a-HfO2 slab with 6.7 surface OH per nm², reaction [C8H17O3P]* + HfCl4 → Cl* + [C8H17O3P]HfCl3* at a full inhibitor layer of octylphosphonic acid (bound by OctPO3H2 + OH* → PC8H17O3* + H* + H2O; 5.0 per nm²), A = 1.19 nm² per cell / r2SCAN+rVV10 (remark: one patch of a glass that a learned potential made; the reference layer relaxed to a lower form) / Bader charge on the reacting O atom in the transition state: -1.52 e / Bader charge on the reacting Cl atom in the transition state: -0.68 e
clean TiN(100) surface, bis(ethylcyclopentadienyl)ruthenium adsorbed on a full inhibitor layer of diethyl disulfide (bound by Et2S2 → 2 C2H5S*; 2.8 per nm²), A = 1.78 nm² per cell / optB88-vdW//r2SCAN+rVV10 (remark: not checked against measurements; its electronic state is in doubt) / molecular ΔE_ads (negative for binding): -0.83 eV